Computed values

| formula | space group | theory | volume per atom [Å³/atom] |
|---|---|---|---|
| PdAuSn2 | P-3m1 | r2SCAN meta-GGA | 21 |